PET-OMat-S (machine-learned potential) gives a neutral vacant potassium site (Va_K) in KMg4Sb3 (P4/mmm) (32-atom simulation cell, with respect to the elemental phases) a defect formation energy of 1.84 eV.
BEEF-vdW gives a neutral C-on-N antisite in CsNiC2N2Br (I4/mmm) (28-atom cell, from the pure elements) a defect formation energy of 3.14 eV.
HSE06 predicts that a neutral Ir vacancy in TaRu3IrCo3 (P-4m2) (32-atom cell, from the pure elements) (remark: doubtful: it includes the strain energy of another functional's geometry) has a defect formation energy of 3.07 eV.
r2SCAN gives a neutral vacant nitrogen site (Va_N) in InAl2NAs2 (I-4m2) (30-atom simulation cell, with respect to the elemental phases) a defect formation energy of 2.56 eV.
r2SCAN predicts that a neutral vacant selenium site (Va_Se) in La2Ta2O5Se2 (I4/mmm) (33-atom simulation cell, with respect to the elemental phases) has a defect formation energy of 3.85 eV.
LDA gives a neutral vacant selenium site (Va_Se) (next to 4 Pb and 2 Sn) in Pb3SnSe3Te (Amm2) (32-atom simulation cell, with respect to the elemental phases) (remark: doubtful: it includes the strain energy of another functional's geometry) a defect formation energy of 2.61 eV.
r2SCAN gives a neutral vacant palladium site (Va_Pd) (site 3 of 5) in MnPd14Ag (P4/mmm) (32-atom simulation cell, with respect to the elemental phases) a defect formation energy of 1.43 eV.
MACE-MPA-0 (machine-learned potential) predicts that neutral selenium on the tellurium site (Se_Te) (site 6 of 7) in ordered Sn0.125Ge0.875Se0.125Te0.875 (P1) (32-atom simulation cell, with respect to the elemental phases) has a defect formation energy of -0.12 eV.
MACE-MPA-0 (machine-learned potential) gives neutral tin on the copper site (Sn_Cu) (site 5 of 5) in AuCu5Sn3Bi3 (P3m1) (36-atom simulation cell, with respect to the elemental phases) a defect formation energy of 0.50 eV.
AM05 gives a neutral vacant magnesium site (Va_Mg) in Mg4RhNi (I422) (24-atom simulation cell, with respect to the elemental phases) (remark: doubtful: it includes the strain energy of another functional's geometry) a defect formation energy of 2.27 eV.
PET-OMat-S (machine-learned potential) predicts that neutral silicon on the manganese site (Si_Mn) (next to 10 Mn and 2 Si) in Mn5Si (P-62m) (36-atom simulation cell, Mn-rich chemical potentials) has a defect formation energy of 0.48 eV.
r2SCAN gives a neutral nitrogen interstitial (N_i) in Ru4Ir (R-3m) (35-atom simulation cell, Ru-rich chemical potentials) a defect formation energy of 0.51 eV.
HSE06 gives a neutral Al vacancy (next to 10 Al) in YRuAl11 (P-1) (26-atom cell, from the pure elements) (remark: doubtful: it includes the strain energy of another functional's geometry) a defect formation energy of -0.29 eV.
r²SCAN+D4 gives neutral selenium on the tellurium site (Se_Te) in LaAgSeTe (P21/c) (32-atom simulation cell, with respect to the elemental phases) a defect formation energy of -0.33 eV.
HSE06 predicts that a neutral copper interstitial (Cu_i) in CsAgO (I4/mmm) (36-atom simulation cell, with respect to the elemental phases) (remark: doubtful: it includes the strain energy of another functional's geometry) has a defect formation energy of 1.05 eV.
PET-MAD-S 1.6 (machine-learned potential) predicts that a neutral native selenium interstitial (Se_i) in ordered Zr0.2Ti0.8Se2 (P-3m1) (45-atom simulation cell, with respect to the elemental phases) (remark: doubtful: it includes the strain energy of another functional's geometry) has a defect formation energy of 1.93 eV.
vdW-DF-cx predicts that a neutral La vacancy in CsCl-type LaIn (Pm-3m) (32-atom cell, In-rich) (remark: doubtful: it includes the strain energy of another functional's geometry) has a defect formation energy of 1.17 eV.
r²SCAN+D3(BJ) gives a neutral vacant cadmium site (Va_Cd) (site 1 of 3) in ordered CdS0.6Se0.4 (C2) (30-atom simulation cell, with respect to the elemental phases) (remark: doubtful: it includes the strain energy of another functional's geometry) a defect formation energy of 3.95 eV.
PBEsol predicts that a neutral native lithium interstitial (Li_i) in Na2LiRhH6 (P-3m1) (60-atom simulation cell, with respect to the elemental phases) has a defect formation energy of 0.26 eV.
r2SCAN predicts that a neutral vacant nitrogen site (Va_N) (next to 1 Nb and 5 Ti) in HfTi4NbN6 (Pm) (24-atom simulation cell, with respect to the elemental phases) has a defect formation energy of 2.86 eV.
PBEsol predicts that a neutral nitrogen interstitial (N_i) in YTe2 (P4/nmm) (24-atom simulation cell, Y-rich chemical potentials) (remark: doubtful) has a defect formation energy of 3.39 eV.
LDA predicts that neutral tin on the germanium site (Sn_Ge) (next to 3 Ge and 1 Sn) in ordered Sn0.4Ge0.6 (I41) (30-atom simulation cell, Sn-rich chemical potentials) (remark: doubtful: it includes the strain energy of another functional's geometry) has a defect formation energy of -0.05 eV.
PBEsol predicts that a neutral Sc-on-Sn antisite in ScPt9Sn2 (P4/mmm) (24-atom cell, from the pure elements) has a defect formation energy of -2.56 eV.
r2SCAN gives a neutral oxygen interstitial (O_i) in MgNiF5 (C2/c) (28-atom simulation cell, with respect to the elemental phases) (remark: not the ground state) a defect formation energy of 2.34 eV.